* copper aluminium diselenide (CuAlSe2) in No. 26: HSE06 calculated smallest direct gap 2.03 eV, density ρ 4.70 g/cm3, decomposition energy (negative if stable) 12 meV/atom [measured: CuAlSe2 (I-42d): band gap = 2.67 eV (direct); CuAlSe2 (chalcopyrite, I-42d): density = 4.7 g/cm³]
* NaMn5O8 in No. 8: r2SCAN magnetic moment 0.29 Bohr magnetons per atom